First-principles data

Crystal	Space group	System	Method	Remark	Result	measured
HfTiTe4	P2/m	sheet, 1 layer	r²SCAN+D3(BJ)	-	E_f -0.8 eV per atom	-
Cd6HgS5Se2	R3m, no. 160	neutral vacant S site (site 3 of 5), 42-atom supercell, elemental reference states	PET-MAD-S 1.6+D3(BJ) (machine-learned potential)	-	defect formation enthalpy ΔHf 3.2 eV	-
Y2BiO2	I4/mmm, no. 139	Zr substituting for Bi, substituted fraction x = 1/5	r²SCAN+SOC	-	DOS near EF (about ±0.4 eV) 0.266 states/eV per atom	-
Y3Cu4Si2 (001)	C2/m, no. 12	film thickness 23.0 Å	PBEsol	doubtful: the cells may differ in a second way, such as a distortion that only some of them made, so their differences needn't come from the stated change	surface energy per unit area 1.2 J/m^2	-
SrMgZn (100)	P4/nmm, no. 129	film thickness 9.0 Å	HSE06	doubtful: it includes the strain energy of another functional's geometry	surface energy per unit area 0.6 J/m^2	-
MgVN2 (10-10)	R-3m, no. 166	film thickness 6.7 Å	mBEEF	-	largest on-site spin moment 1.683 Bohr magnetons	-
In (001)	P4132, no. 213	film thickness 8.1 Å	r²SCAN+rVV10	-	surface energy per unit area 0.5 J/m^2	In (I4/mmm): mean surface energy = 0.63 J/m² (generally measured just below melting point)
SrLa2InN	P4/mmm, no. 123	neutral La-on-Sr antisite, 30 atoms/cell	HSE12	-	DOS near EF (about ±0.4 eV) 0.275 states/eV per atom	-